{"compound": "stannite-type Cu₂ZnSiTe₄", "method": "r2SCAN+rVV10", "maximum thickness-mode coupling k_t² for longitudinal bulk acoustic waves [%]": 0.1, "highest longitudinal piezoelectric charge constant [pC/N]": 1.1, "maximum longitudinal piezoelectric constant e_33 [C m⁻²]": 0.09, "highest e31,f of a substrate-clamped film [C m⁻²]": 0.09, "largest g_33 over all crystal orientations [mV m/N]": 10.0, "(e31,f²/ε)_max [GPa]": 0.1}